## Si₃As₂S₃ in #136
r2SCAN+rVV10 results
E_form: -0.40 eV/atom

## GeSi₂Te₅ in #14
r2SCAN+rVV10 results
E_form: -0.06 eV/atom

## LiZn2ScS4 in P3m1
r2SCAN+rVV10 results
E_form: -1.49 eV/atom

## NiCo₃S₄ in #12
r2SCAN+rVV10 results
E_form: -0.49 eV/atom

## Mg3ZrO5 in C2/m
DFT (r2SCAN) results
E_form: -3.18 eV/atom

## BiCuO2 in R-3m
r2SCAN+rVV10 results
E_form: -0.90 eV/atom

## CuGeNbO₅ in #14, spin polarization neglected
DFT (r2SCAN) results
E_form: -2.00 eV/atom

## TiMo₃Sn₂ in #156
DFT (r2SCAN) results
E_form: -0.06 eV/atom

## InSnO₃ in #148
DFT (r2SCAN) results
E_form: -1.51 eV/atom

## Co₄CuC₄ in #160
DFT (r2SCAN) results
E_form: 0.08 eV/atom

## W2Mo2Mn in C2/m
DFT (r2SCAN) results
E_form: 0.08 eV/atom

## CaCr₂O₄ in #12
r2SCAN+U results
E_form: -2.69 eV/atom
measured: CaCr2O4 (phase not stated): formation enthalpy = -1830 kJ/mol (298 K)